Calculated properties

| formula | space group | theory | result |
|---|---|---|---|
| ZnBa₂ | I4/mcm | PET-MAD-S 1.6 (machine-learned potential) | bulk modulus K 16 GPa |
| InZr₄B₂S | P-6m2 | mBEEF | electronic DOS in a window of about ±0.2 eV centered on the Fermi energy 0.437 states/eV per atom |
| Sb₂BiPTe₂Se₄ | Cm | rVV10 | ΔEf -0.1 eV per atom |
| Mg2Cu3S4Te | R3m | HLE17 | electronic DOS in a window of about ±0.2 eV centered on the Fermi energy 0.731 states/eV per atom |